Calculated properties

Compound & Case & Functional & Remark & Result \\
\hline
a bilayer of H-WSeTe (Se-W-Te from the bottom) on H-WSeTe (Te-W-Se from the bottom) in AbA BcB stacking & sites lettered from the bottom, anions in capitals & rev-vdW-DF2 & not checked against measurements & electrostatic potential jump from the vacuum below to the vacuum above -72.3 mV; rigid-layer shear mode frequency 14.8 1/cm; rigid-layer LBM frequency 24.9 1/cm; splitting between the two highest valence bands at K 77 meV; avg. ESP at upper-layer atoms minus avg. ESP at lower-layer atoms -71.3 mV \\
bilayer of GaSe-type GaInS2 (S-In-Ga-S from the bottom) on GaSe in AbbA BccB stacking & site order bottom to top, uppercase = anion, coherently strained layers & rev-vdW-DF2 & not checked against measurements & electrostatic potential jump from the vacuum below to the vacuum above 213.0 mV; rigid-layer shear mode frequency 14.0 1/cm; rigid-layer LBM frequency 26.6 1/cm \\
bilayer van der Waals heterostructure of MgCl$_{2}$ on SnS$_{2}$ in the antiparallel AbC AcB configuration & site order bottom to top, uppercase = anion, coherently strained layers & HSE06-D3(BJ) on r²SCAN+rVV10 geometries & not checked against measurements & electrostatic potential jump from the vacuum below to the vacuum above 65.5 mV \\
a bilayer of GaSe-type Ga2SSe (Se-Ga-Ga-S from the bottom) on PtSe2 in AbC CaaC stacking & sites lettered from the bottom, anions in capitals, strained to a common lattice & rev-vdW-DF2 & not checked against measurements & electrostatic potential jump from the vacuum below to the vacuum above -165.0 mV \\